First-principles data

As measured, AgSbS2 (miargyrite, C2/c) has a density of 5.25 g/cm³ (specific gravity of mineral). According to r2SCAN, AgSbS2 (space group P4mm) has a lattice constant a of 3.878 Å, a lattice constant c of 5.895 Å, a density of 5.501 g/cm³, a mean distance to the nearest neighbour of 2.485 Å and a shortest distance between two atoms of 2.382 Å. According to r2SCAN+D3(BJ), ordered NiTe0.5Se1.5 (space group R-3m) has a lattice constant a of 7.100 Å, a lattice constant c of 16.63 Å, a density of 6.612 g/cm³, a mean distance to the nearest neighbour of 2.400 Å and a mean spacing of the layers of 5.544 Å.